Crystal & Space group & Functional & Average volume per atom [A^3/atom] \\
\hline
GdPd3S4 & Pm-3n & r²SCAN & 18.7 \\
fluorite-type chromium dihydride & - & GGA-PBE & 5.9 \\